{"compound": "ordered ZnS0.5Se0.5", "space_group": "P3m1", "system": "neutral O_i, vs. pure elements, 36 atoms/cell", "method": "DFT-PBE", "formation enthalpy [eV]": 0.11}
{"compound": "Bi3SbO4Br4", "space_group": "I4mm", "method": "DFT (LDA)", "effective mass of electrons [m_0]": 0.45}
{"compound": "Cs2PdCl6", "space_group": "Fm-3m", "method": "DFT-PBEsol", "relative permittivity εr (electronic contribution, averaged over directions)": 3.509, "zero-frequency electronic refractive index (directional average)": 1.873, "birefringence (ne − no)": 0.000}
{"compound": "Mn-Fe-Ni compound MnFeNi2", "space_group": "P4/mmm", "system": "(110) face, 7.4 Å slab", "method": "DFT-PBE", "WF [eV]": 4.41}